Task: estimate the GFN1-xTB (tight binding) result for InAl5PAs5 in Cm.
Answer: Debye temperature (elastic) 291.2 K

Task: estimate the hybrid DFT (HSE06) result for GaInRh$_{3}$S$_{2}$ in R$\bar{3}$m.
Answer: Debye temperature (elastic) 341.1 K

Task: estimate the PET-OMat-S (machine-learned potential) result for Co$_{5}$IrV$_{6}$ in Immm.
Answer: Debye temperature (elastic) 329.9 K

Q: What does DFT (r2SCAN) give for VPt5Ni6 in Immm?
A: The Debye temperature (elastic) is 351.6 K.

Q: What does DFT (PBEsol) give for Al$_{2}$N$_{6}$Sc$_{3}$Y in Cm?
A: The Debye temperature (elastic) is 805.3 K.

Q: What does DFT (PBEsol) give for Ga$_{2}$GeSe in I$\bar{4}$2d?
A: The Debye temperature (elastic) is 286.8 K.

Q: What does MEAM (force field) give for Co$_{5}$MnNi$_{4}$ in Pmmm?
A: The Debye temperature (elastic) is 468.0 K.

Task: estimate the PET-OMat-S (machine-learned potential) result for Au$_{2}$BaSe$_{4}$Sn in I222.
Answer: Debye temperature (elastic) 118.3 K

Q: What does DFT (PBEsol) give for As$_{2}$CuMg$_{2}$O$_{8}$ in P$\bar{1}$?
A: The Debye temperature (elastic) is 437.6 K.

Q: What does PET-OMat-S (machine-learned potential) give for CrOZr$_{3}$ in Cmcm?
A: The Debye temperature (elastic) is 360.2 K.

Task: estimate the PET-MAD-S 1.6 (machine-learned potential) result for Sc6S2Se in C2/m.
Answer: Debye temperature (elastic) 395.7 K

Task: estimate the DFT (PBEsol) result for P$_{2}$PbSe$_{6}$Sn$_{2}$ in P$\bar{3}$.
Answer: Debye temperature (elastic) 151.2 K

Task: estimate the DFT (r2SCAN) result for BC$_{3}$Ca$_{4}$Ru$_{4}$ in I4mm.
Answer: Debye temperature (elastic) 366.0 K

Q: What does PET-MAD-S 1.6+D3(BJ) (machine-learned potential) give for CdF$_{8}$SiZn in Cm?
A: The Debye temperature (elastic) is 348.6 K.

Q: What does PET-OMat-S (machine-learned potential) give for RhTa$_{4}$Zr$_{4}$ in I4/mmm?
A: The Debye temperature (elastic) is 162.7 K.

Q: What does PET-MAD-S 1.6 (machine-learned potential) give for GeInLa$_{3}$ in Fmmm?
A: The Debye temperature (elastic) is 208.9 K.

Q: What does MACE-MPA-0 (machine-learned potential) give for Zr2ZnN in Cmcm?
A: The Debye temperature (elastic) is 435.9 K.

Task: estimate the DFT (PBEsol) result for AgFRaS in P4/nmm.
Answer: Debye temperature (elastic) 222.8 K

Task: estimate the MACE-MPA-0 (machine-learned potential) result for Pu$_{2}$SSe in P4/mmm.
Answer: Debye temperature (elastic) 234.9 K

Q: What does MACE-MPA-0 (machine-learned potential) give for B$_{2}$Fe$_{2}$OsZr in Cmmm?
A: The Debye temperature (elastic) is 535.7 K.

Task: estimate the PET-MAD-S 1.6 (machine-learned potential) result for Zr5Ti3Se8 in Cm.
Answer: Debye temperature (elastic) 372.9 K

Task: estimate the DFT (PBEsol) result for BiLa$_{2}$Te in R$\bar{3}$m.
Answer: Debye temperature (elastic) 200.8 K

Task: estimate the DFT (PBEsol) result for BaIn$_{5}$Rh$_{2}$ in Immm.
Answer: Debye temperature (elastic) 208.6 K

Task: estimate the DFT (PBEsol) result for AlAu$_{3}$In in P2$_{1}$/m.
Answer: Debye temperature (elastic) 155.5 K

Q: What does DFT (PBEsol) give for Pt$_{2}$TiZn$_{2}$ in C2/m?
A: The Debye temperature (elastic) is 266.2 K.

Task: estimate the DFT (PBEsol) result for Sr2IrAuIn4 in Amm2.
Answer: Debye temperature (elastic) 206.2 K

Task: estimate the GFN1-xTB (tight binding) result for Ga5NP4 in I-4.
Answer: Debye temperature (elastic) 387.0 K

Task: estimate the MACE-MPA-0 (machine-learned potential) result for BaSrZr2As4O16 in C2/m.
Answer: Debye temperature (elastic) 352.0 K

Q: What does DFT (PBEsol) give for Au$_{2}$PdSn$_{4}$ in C2/m?
A: The Debye temperature (elastic) is 193.0 K.

Q: What does DFT (PBEsol) give for AsFrH in C2/m?
A: The Debye temperature (elastic) is 111.5 K.

Task: estimate the MACE-MPA-0 (machine-learned potential) result for HfOP$_{3}$Zr$_{3}$ in Immm.
Answer: Debye temperature (elastic) 383.0 K

Task: estimate the PET-OMat-S (machine-learned potential) result for In4Ga2SbP5 in C2/m.
Answer: Debye temperature (elastic) 261.9 K